DFT results

At the HSEsol level, monoclinic Ag<sub>2</sub>SiSe<sub>3</sub> (Cc) shows a volume of 23.1 Å^3/atom. At the r2SCAN level, tetragonal Cu<sub>2</sub>BeSiTe<sub>4</sub> (I-4) shows a volume of 25.0 Å^3/atom.